First-principles data

With r²SCAN, we obtain for NbOI2-structured NbOI2 in the monolayer limit (ε = +2% along the halide-bridged direction, metal-oxygen chain axis held fixed, relaxed from a polar initial structure) (remark: the same calculation in r2SCAN+rVV10 missed its lab check) a metal off-center displacement along the metal–oxygen chain axis of 0.132 angstrom.